Computed values

| Crystal | System | Functional | Remark | Result |
|---|---|---|---|---|
| the reaction Ni(CH2CHCH2)2* → Ni(CH2CHCH2)(CH2CCH2)* + H* on Ni-terminated δ-Ni2Si(100) (axes b < a < c) precovered with 6.7 CH3 per nm² | 1.05 nm² cell | harmonic transition-state theory on rev-vdW-DF2 | this method missed its lab check on clean surfaces' barriers; the layer rearranges into a higher form than its reference, and a lower one may exist; may be too fast, as any rise to the separated fragments isn't counted | log₁₀ of the forward rate constant k$_f$ (s⁻¹) at 200 °C 1.2; log₁₀ of the forward rate constant k$_f$ (s⁻¹) at 300 °C 3.1; log₁₀ of the forward rate constant k$_f$ (s⁻¹) at 400 °C 4.5; log10(reaction probability per collision from the gas) at 300 °C, site blocking by the layer ignored -9.6 |
| the reaction Al(iPr-amd)Cl* → AlCl* + iPr-amd* on Al/Cu-terminated θ-CuAl2(101) | iPr-amd: N,N'-diisopropylacetamidinate | harmonic transition-state theory on r2SCAN+rVV10//rev-vdW-DF2 | the same calculation in rev-vdW-DF2 missed its lab check on barriers | log₁₀ of the forward rate constant k$_f$ (s⁻¹) at 200 °C -3.1; log₁₀ of the forward rate constant k$_f$ (s⁻¹) at 300 °C -0.4; log₁₀ of the forward rate constant k$_f$ (s⁻¹) at 400 °C 1.6; log10 of the reverse rate constant in s⁻¹ at 300 °C, per site at unit coverages 3.1 |
| the reaction Ru(Me-amd)2(CO)2* → Ru(CH3NC(CH3)NCH2)(Me-amd)(CO)2* + H* on Ru(0001) precovered with 4.4 C2H5 per nm² | 1.59 nm² cell, Me-amd: N,N'-dimethylacetamidinate | harmonic transition-state theory on rev-vdW-DF2 | this method missed its lab check on clean surfaces' barriers; the layer rearranges into a higher form than its reference, and a lower one may exist; the search may have missed a lower arrangement of the layer; may be too fast, as any rise to the separated fragments isn't counted | log₁₀ of the forward rate constant k$_f$ (s⁻¹) at 200 °C 9.4; log₁₀ of the forward rate constant k$_f$ (s⁻¹) at 300 °C 10.1; log₁₀ of the forward rate constant k$_f$ (s⁻¹) at 400 °C 10.6; log10(reaction probability per collision from the gas) at 300 °C, site blocking by the layer ignored 0.0 |
| AlFI$_2$* → AlI$_2$* + F* on the Al-terminated Ni$_2$Al$_3$(10$\bar{1}$1) surface | - | harmonic transition-state theory on rev-vdW-DF2 | this method missed its lab check on barriers | log₁₀ of the forward rate constant k$_f$ (s⁻¹) at 200 °C 6.8; log₁₀ of the forward rate constant k$_f$ (s⁻¹) at 300 °C 7.9; log₁₀ of the forward rate constant k$_f$ (s⁻¹) at 400 °C 8.6; log10 of the reverse rate constant in s⁻¹ at 300 °C, per site at unit coverages 9.9; log10 of the reactive sticking probability at 300 °C 0.0 |